DFT results

Cd4Zn4Se7Te (Pmm2), neutral Zn vacancy (site 1 of 4), 32-atom cell, from the pure elements; vdW-DF-cx (remark: doubtful: it includes the strain energy of another functional's geometry); ΔEf 2.8 eV
elpasolite Rb2NaCuF6, point defect Zn_{Cu}, 1 in every 4 substituted; HSE06; calculated largest gap near EF 4.905 eV; calculated HOMO-LUMO energy gap ΔEHL 1.016 eV; net spin magnetisation per cell 7 Bohr magnetons; largest local spin magnetic moment μ_spin 1.211 Bohr magnetons
BaMgH4 (Cmcm); PBEsol+D3(BJ) (remark: doubtful: it includes the strain energy of another functional's geometry); E_f -0.5 eV per atom
WRu12 (Im-3); PBEsol; lowest ω_opt(Γ) (< 0 if imaginary) 97.78 cm-1
SrAg2SiTe3Se (#1); r2SCAN; a 6.658 Å; unit-cell edge length b 6.800 Å; c 6.815 Å; theoretical density 5.556 g/cc; mean nearest-neighbour distance 2.612 Å; mean Ag–neighbor distance (5 nearest neighbors) 2.907 Å
SrPSe3 (P21/c), (110) surface, 9.2 Å film; r2SCAN (remark: doubtful: it includes the strain energy of another functional's geometry); surface energy σ 0.5 J/m²
RhNi3Al4 (#123), (110) surface plane, slab thickness = 6.1 Å; PET-OMat-S (machine-learned potential); surface energy σ 1.6 J/m²
Fe5WSi4 (#123); MACE-MPA-0 (machine-learned potential); mean atomic volume 11 Å³/atom